## AuSb3 in R-3m
r2SCAN+rVV10 results
modulus of rigidity (G): 31 GPa
Young's modulus of elasticity: 83 GPa

## Zr6Co16Zn7 in Fm-3m
r2SCAN meta-GGA results
modulus of rigidity (G): 75 GPa
Young's modulus of elasticity: 188 GPa

## Li₃Ir in Pnma, no. 62, (011)-oriented surface
r2SCAN meta-GGA results
work function φ: 2.59 eV

## CaIn₂O₄ (calcium indate) in Fd3̄m, no. 227
AMSET without the carriers' screening of phonons (r2SCAN's bands fitted to HSE06's, with spin-orbit coupling) results
Fröhlich scattering fraction for electrons in the impurity-free crystal at 900 K: 99 %
n-type power factor anisotropy at 900 K (AMSET, best-axis peak over worst-axis value at the same doping): 1.0
AMSET power factor at 900 K and optimal electron doping along the most favourable axis: 2.8 μW/(cm K²)
electron conductivity σn at 900 K (10¹⁹ electrons/cm³, AMSET): 22 S/cm
μn from AMSET at 900 K and 10¹⁹ electrons/cm³: 14 cm²/(V s)

## Th₂Se₅ in Pbcn, no. 60
r2SCAN+rVV10 results
B0: 91 GPa

## CaNiIn2 in Cmcm, (130) surface, no spin
r2SCAN meta-GGA results
surface energy: 0.86 J/m²

## Ca₃UO₆ (tricalcium uranate) in P2₁/c, no. 14, (011)-oriented surface
r2SCAN meta-GGA results
IP: 4.46 eV

## Ga₄GeSb₂Se in I4̄2m, no. 121
Boltzmann equation in r2SCAN+rVV10 results
wave-like tunneling fraction of the lattice thermal conductivity at room temperature from the Boltzmann transport equation with r2SCAN: 1.15 %
lattice thermal conductivity anisotropy ratio κ_max/κ_min at room temperature (BTE, r2SCAN): 1.09
κ_lat along the lowest-conductivity axis (T = 300 K, BTE, r²SCAN): 9.32 W/(m·K)
average phonon broadening relative to mode frequency at room temperature from the BTE with the r2SCAN functional: 0.86 %
average lattice thermal conductivity at room temperature from the Boltzmann transport equation with r2SCAN: 9.91 W/(m·K)

## ZrVO4 in P2/c
Boltzmann equation in r2SCAN results
remark: without scattering by spins
lattice thermal conductivity anisotropy κ_max/κ_min at room temperature (r2SCAN): 1.71
minimum over directions of the r2SCAN lattice thermal conductivity (LTC) at room temperature: 6.31 W/(m·K)
average lattice thermal conductivity at room temperature from the Boltzmann transport equation with r2SCAN: 8.77 W/(m·K)

## orthorhombic magnesium germanium nitride in Pna2₁, no. 33
derived from AMSET without the carriers' screening of phonons (r2SCAN's bands fitted to HSE06's, with spin-orbit coupling), and from the phonons' Boltzmann equation (r2SCAN+rVV10) results
peak p-type ZT at 900 K with the lattice thermal conductivity scaled from 300 K: 0.017

## MgAl2Te4 in I-4
HSE06 hybrid DFT results
computed VBM–CBM gap: 2.94 eV

## Zr₃GaN in Cmcm, no. 63
r2SCAN meta-GGA results
ρ_calc: 6.92 g/cm^3
energy above the convex hull of competing phases: -61 meV/atom
atomisation energy per atom: 6.13 eV/atom
N(EF): 0.52 per eV per atom